Compound  Symmetry  Theory  Result
monoclinic silver metaborate  C2/c, monoclinic  r2SCAN+rVV10  me* 0.72 m_e
orthorhombic TlCdCrF6  Imma, orthorhombic  r2SCAN+U  Cr 3d electron count per atom (filled states) 3.9; centre of gravity of the occupied Cr 3d states with respect to the top of the valence band -2.21 eV; F 2p electron count per atom (filled states) 5.7; centre of gravity of the occupied F 2p states with respect to the top of the valence band -3.67 eV
orthorhombic La2CuAg3  Fmmm, orthorhombic  r2SCAN  ⟨q_Bader⟩(La) 1.48 e; ⟨q_Bader⟩(Cu) -0.57 e; ⟨q_Bader⟩(Ag) -0.80 e
tetragonal SrCoSn3  I4mm, tetragonal  r2SCAN  CIELAB lightness 79; color coordinate a* 5; CIELAB yellow-blue coordinate b* 5; chroma C* 7
trigonal CsLaMnCl6  P312, trigonal  r2SCAN+U+rVV10  closest Mn–Cl contact distance 2.55 angstrom; closest La–Cl contact distance 2.79 angstrom; closest Cs–Cl contact distance 3.43 angstrom
Tl3Pr2TmTe6  C2/m  r2SCAN+rVV10  atomic volume 35.3 Å³/atom
hexagonal Ba5Cr3O12F  P63, hexagonal  r2SCAN+U  F 2p electron count per atom (filled states) 5.7; centre of gravity of the occupied F 2p states with respect to the top of the valence band -4.60 eV
orthorhombic MgRuIn  Cmcm, orthorhombic  r2SCAN  average QTAIM atomic volume of Mg 6.0 Å3; average QTAIM atomic volume of Ru 24.8 Å3; average QTAIM atomic volume of In 21.8 Å3
BaEuAg2S2F2  P4mm  r2SCAN  imaginary part of the interband dielectric function at 0.5 eV 1.3; imaginary part of the interband dielectric function at 0.75 eV 0.91; imaginary part of the interband dielectric function at 1 eV 1.1; imaginary part of the interband dielectric function at 1.25 eV 1.1; imaginary part of the interband dielectric function at 1.5 eV 0.67; imaginary part of the interband dielectric function at 2 eV 0.34
tetragonal La4ZnSe3  I4/mmm, tetragonal  r2SCAN+rVV10  La 5d projected DOS at the Fermi level (states/eV per La atom) 0.65; La 4f projected DOS at the Fermi level (states/eV per La atom) 0.094; Zn 3d projected DOS at the Fermi level (states/eV per Zn atom) 0.011; Se 4p projected DOS at the Fermi level (states/eV per Se atom) 0.045
orthorhombic Mg4Mo3O12  Pnma, orthorhombic  r2SCAN+U  a-axis hole effective mass 5.4 m_e
tetragonal Mg2HgCdS4  I-42m, tetragonal  r2SCAN  C11 74.3 GPa; C12 53.2 GPa; C13 52.5 GPa; C33 69.9 GPa; C44 26.9 GPa; C66 27.3 GPa